- monoclinic Zn₂Sn₂SbP₃ (C2, monoclinic): r²SCAN+rVV10 net magnetic moment μ 0.00 μB per atom